Calculated properties

| Compound | Symmetry | Case | Theory | Remark | Result |
|---|---|---|---|---|---|
| tetragonal HfO2 | - | Rh_{Hf} defect | DFT-r2SCAN | - | distance from the Rh atom to its nearest neighbour, O (charge -3) 2.02 Å; displacement of the Rh atom from the lattice site (charge -3) 1.16 Å |
| ordered Hf0.5Zr0.5O2 | P-1 | Rh_{Zr} defect, ordered alloy | DFT-HSE06 | this charge state isn't settled | distance from the Rh atom to its nearest neighbour, O (charge -5) 1.96 Å; displacement of the Rh atom from the lattice site (charge -5) 1.32 Å |